First-principles data

crystal & space group & method & remark & highest Γ-point phonon frequency [cm-1] \\
\hline
Sc2MnCo3 & Cmmm & PET-OMat-S (machine-learned potential) & without LO-TO splitting & 274 \\
Nb3Ni2 & P63/mmc & DFT (PBEsol) & without LO-TO splitting & 263 \\